Experimentally, YCuO2 (phase not stated) has an optical gap of 3.5 eV. We ran DFT-LDA on 2H-YCuO2 (space group P63/mmc) and found that its calculated bandgap is 2.66 eV.

Measurements on SrCl2 (Fm-3m) find a = 6.994 Å (cubic) and a density of 3.094 g/cm³. We ran DFT (PBEsol) on fluorite-type SrCl2 (space group Fm-3m) and found that its unit-cell parameter a is 6.902 Å, its calculated density is 3.202 g/cm3, its mean distance to the closest neighbouring atom is 2.989 Å, its shortest Cl nearest-neighbour distance is 2.989 Å and its longest Cl–X distance (X = first-shell neighbor) is 2.989 Å.

Measurements on BN (wurtzite, P63mc) at ambient pressure find a bulk modulus of 400 GPa (300 K). When w-boron nitride (4 GPa) is calculated with DFT (PBEsol), the incompressibility is 402 GPa.

When tetragonal GaAl2BN4 (space group I-42m, no. 121) is calculated with DFT (PBEsol), the εs is 9.7.